Cs2Li2ZrSe4 in C222, neutral Li vacancy (site 2 of 2), 36-atom cell
functional: GAM
computed widest gap near the Fermi level: 2.490 eV
computed gap between filled and empty levels: 0.000 eV

Sc4SbTeSe2 in P2/m
functional: r2SCAN
formation energy: -1.52 eV per atom

palmierite-type K2PbMo2O8
functional: PBEsol
computed band gap: 3.26 eV

NiO in R-3m, As substituting for O, 1 in 14
functional: r2SCAN
net spin moment of the cell: 1 μB
largest spin moment on one atom: 1.565 μB